Computed values

compound  symmetry  functional  result
rhombohedral GaMo4Se8  -  r2SCAN meta-GGA  hole effective mass in the ab plane 6.7 m₀; m_h* along c 8.1 m₀
CeCuOSe  P4/nmm  r2SCAN meta-GGA  hole effective mass in the ab plane 10 m₀; m_h* along c 15 m₀
Ca2AgGaF8  Cmmm  r2SCAN meta-GGA  a-axis hole effective mass 1.8 m₀; m_h* along c 5.7 m₀
RaHfTeO6  P-31c  r2SCAN meta-GGA  hole effective mass in the ab plane 2.4 m₀; m_h* along c 1.9 m₀
MnSn2O2Br2  C2/m  r2SCAN+U+rVV10  hole effective mass at 12° from the a* axis 1.0 m₀; m_h* (∥ b) 2.0 m₀; valence-band hole effective mass at an angle of 12° to c 2.1 m₀
KHoP4O12  C2/c  r2SCAN meta-GGA  valence-band hole effective mass at an angle of 4° to c 3.6 m₀; hole effective mass at 4° from the a* axis 28 m₀
Cs2Pt3Po4  Fmmm  r2SCAN+rVV10  m_h* (∥ b) 0.38 m₀; a-axis hole effective mass 0.86 m₀; m_h* along c 1.1 m₀
Cu4W3MoO16  P1  r2SCAN meta-GGA  hole mass along an axis tilted 17° from [01−1] 4.2 m₀; hole mass along an axis tilted 19° from [1−1−1] 8.3 m₀; hole effective mass at 25° from the a* axis 22 m₀
C17H16N2  P-1  r2SCAN+rVV10  hole mass along an axis tilted 11° from [1−10] 4.9 m₀; hole mass 17° off the ab-plane normal 9.9 m₀; hole mass along an axis tilted 12° from [110] 13 m₀
Ca3ZnON2  P4/mmm  r2SCAN meta-GGA  hole effective mass in the ab plane 0.70 m₀; m_h* along c 3.3 m₀
KMnCl4  C2/c  r2SCAN+U+rVV10  hole mass along an axis tilted 21° from [101] 4.5 m₀; hole mass along an axis tilted 21° from [10−1] 17 m₀
Sr2CeF8  I-42m  r2SCAN meta-GGA  hole effective mass in the ab plane 11 m₀; m_h* along c 10 m₀
Cs2SnIBr3  I4mm  r2SCAN+rVV10  hole effective mass in the ab plane 0.11 m₀
Sr2Sn3O8  P63mc  r2SCAN meta-GGA  hole effective mass in the ab plane 6.7 m₀; m_h* along c 16 m₀
Mn(OH)Cl  Pnma  r2SCAN+U+rVV10  a-axis hole effective mass 6.8 m₀; m_h* (∥ b) 14 m₀; m_h* along c 23 m₀
Ba2Ac2Mn4O11  Cmmm  r2SCAN+U  a-axis hole effective mass 0.28 m₀; m_h* along c 4.8 m₀